Calculated properties

| Crystal | Case | Method | Remark | Thermodynamically stable charge state for all Fermi levels in the gap of amorphous InGaZnO₄ [e] |
|---|---|---|---|---|
| oxygen vacancy with incorporated chlorine near the interface between amorphous SiO₂ and the amorphous InGaZnO₄ beneath it | distance from interface 1 into the amorphous SiO₂: 5.6 Å | HISS | one site in one model; shallow levels aren't counted | 1 |
| tungsten on the gallium site with added hydrogen near the interface of a-Al₂O₃ on a-InGaZnO₄ | distance from interface 2 into the amorphous InGaZnO₄: 2.6 Å | HISS | one site in one model; shallow levels aren't counted; includes a wider rearrangement of the stack; its depth differs with its charge | 4 |
| Sn_Ga defect near the interface between amorphous HfO₂ and the amorphous InGaZnO₄ beneath it | distance from interface 2 into the amorphous InGaZnO₄: 2.4 Å | HISS | one site in one model; shallow levels aren't counted | 1 |